Simulation summary

Q: What does r2SCAN give for the (010) surface plane of calcium palladium germanide (CaPdGe) [P2₁/c] (11.4 Å thick film)?
A: The ⟨dNN⟩ is 2.623 Å, the film thickness (nucleus to nucleus) is 10.10 Å and the minimum nearest-neighbour distance is 2.432 Å.

Task: estimate the r2SCAN result for the (101̄0) surface plane of intermetallic Sc₃Pd₂In₃ [P6̄2m] (6.4 Å thick film).
Answer: ⟨dNN⟩ 2.746 Å, film thickness (nucleus to nucleus) 4.960 Å and minimum nearest-neighbour distance 2.699 Å

Task: estimate the PBEsol result for a (100) film of Ir2CoZn (about 9 Å thick, with Fe for the outermost Co) (remark: doubtful).
Answer: ⟨dNN⟩ 2.571 Å, vertical distance between the top and bottom atoms 7.604 Å and distance from a substituted site to the nearest host atom in the film 2.537 Å

Task: estimate the r2SCAN result for the (11-20) surface of PtPd5 [P-6m2] (5.4 Å film).
Answer: ⟨dNN⟩ 2.632 Å, film thickness (nucleus to nucleus) 4.026 Å and minimum nearest-neighbour distance 2.486 Å

Task: estimate the r2SCAN result for the (010) surface plane of CuGe₂P₃ [Cc] (11.3 Å thick film).
Answer: ⟨dNN⟩ 2.252 Å, film thickness (nucleus to nucleus) 9.687 Å and minimum nearest-neighbour distance 2.198 Å

Q: What does PBEsol give for a slab cut parallel to the (110) plane of intermetallic TiW₂Mn (thickness ~9 Å, Nb replacing the outermost Ti atoms)?
A: The ⟨dNN⟩ is 2.566 Å, the vertical distance between the top and bottom atoms is 6.679 Å and the distance from a substituted site to the nearest host atom in the film is 2.664 Å.

Q: What does r2SCAN give for the (101) surface plane of intermetallic Y₅Ir₄Ni [P4/mmm] (9.8 Å thick film)?
A: The ⟨dNN⟩ is 2.746 Å, the film thickness (nucleus to nucleus) is 9.117 Å and the minimum nearest-neighbour distance is 2.500 Å.

Q: What does r2SCAN give for the (110) surface plane of titanium iridium cobalt silicide (TiIrCoSi) [F4̄3m] (8.3 Å thick film) (remark: not the ground state)?
A: The ⟨dNN⟩ is 2.482 Å, the film thickness (nucleus to nucleus) is 6.488 Å and the minimum nearest-neighbour distance is 2.418 Å.

Task: estimate the r2SCAN result for the (110) surface of TiTa2C2 [C2/c] (4.4 Å film).
Answer: ⟨dNN⟩ 2.073 Å, film thickness (nucleus to nucleus) 3.522 Å and minimum nearest-neighbour distance 2.008 Å

Task: estimate the r2SCAN result for the (112̄0) surface plane of intermetallic Rh₃Sn₄ [R3̄m] (10.2 Å thick film).
Answer: ⟨dNN⟩ 2.615 Å, film thickness (nucleus to nucleus) 8.709 Å and minimum nearest-neighbour distance 2.570 Å

Q: What does r2SCAN give for the (001) surface plane of pyroxene-type FeGeO₃ (10.0 Å thick film)?
A: The ⟨dNN⟩ is 1.791 Å, the film thickness (nucleus to nucleus) is 9.013 Å and the minimum nearest-neighbour distance is 1.710 Å.

Q: What does r2SCAN give for the (101) surface plane of titanium ruthenium germanide (Ti₄Ru₅Ge) [P4/mmm] (11.9 Å thick film)?
A: The ⟨dNN⟩ is 2.527 Å, the film thickness (nucleus to nucleus) is 11.20 Å and the minimum nearest-neighbour distance is 2.415 Å.

Task: estimate the r2SCAN result for the (100) surface of Ga2Sn2Bi [P4/mbm] (12.8 Å film).
Answer: ⟨dNN⟩ 2.979 Å, film thickness (nucleus to nucleus) 10.29 Å and minimum nearest-neighbour distance 2.637 Å

Q: What does r2SCAN give for the (112̄0) surface plane of magnesium yttrium platinum silicide (MgYPt₂Si₂) [P3̄m1] (6.3 Å thick film)?
A: The ⟨dNN⟩ is 2.559 Å, the film thickness (nucleus to nucleus) is 4.646 Å and the minimum nearest-neighbour distance is 2.399 Å.

Task: estimate the r2SCAN result for the (010) surface of TiMoAl2 [Imm2] (6.3 Å film).
Answer: ⟨dNN⟩ 2.647 Å, film thickness (nucleus to nucleus) 4.492 Å and minimum nearest-neighbour distance 2.513 Å

Task: estimate the r2SCAN result for the (110) surface plane of vanadium iridium telluride (V₂IrTe₆) [C2/m] (7.7 Å thick film).
Answer: ⟨dNN⟩ 2.579 Å, film thickness (nucleus to nucleus) 7.200 Å and minimum nearest-neighbour distance 2.543 Å

Q: What does r2SCAN give for the (010) surface plane of intermetallic CaRhBi [Pnma] (4.7 Å thick film)?
A: The ⟨dNN⟩ is 2.677 Å, the film thickness (nucleus to nucleus) is 3.079 Å and the minimum nearest-neighbour distance is 2.669 Å.

Task: estimate the r2SCAN result for the (001) surface plane of intermetallic Ag₃Sn₄ [C2/m] (5.5 Å thick film).
Answer: ⟨dNN⟩ 2.824 Å, film thickness (nucleus to nucleus) 3.751 Å and minimum nearest-neighbour distance 2.821 Å

Q: What does HSE06 give for the (100) surface of MgHg2Te3 [Cmc21] (20.6 Å film)?
A: The ⟨dNN⟩ is 2.795 Å, the film thickness (nucleus to nucleus) is 18.71 Å and the minimum nearest-neighbour distance is 2.743 Å.

Task: estimate the r2SCAN result for the (100) surface plane of TaSiP [P4/nmm] (5.1 Å thick film).
Answer: ⟨dNN⟩ 2.505 Å, film thickness (nucleus to nucleus) 3.538 Å and minimum nearest-neighbour distance 2.463 Å

Q: What does r2SCAN+D3(BJ) give for a 2D form of N₂SI₂ [P2₁/c] (2-layer)?
A: The ⟨dNN⟩ is 1.754 Å, the vertical distance between the top and bottom atoms is 4.064 Å and the avg. interlayer spacing is 3.665 Å.

Q: What does r2SCAN give for the (101̄1) surface plane of hexagonal VB₂ (11.7 Å thick film)?
A: The ⟨dNN⟩ is 1.884 Å, the film thickness (nucleus to nucleus) is 10.39 Å and the minimum nearest-neighbour distance is 1.663 Å.

Q: What does r2SCAN give for the (010) surface of Ti2NbC [C2/m] (10.6 Å film)?
A: The ⟨dNN⟩ is 2.239 Å, the film thickness (nucleus to nucleus) is 9.198 Å and the minimum nearest-neighbour distance is 2.001 Å.

Q: What does PBEsol give for the (001) surface of LuBiO4 [P2/c] (8.1 Å film)?
A: The ⟨dNN⟩ is 2.060 Å, the film thickness (nucleus to nucleus) is 7.492 Å and the minimum nearest-neighbour distance is 2.015 Å.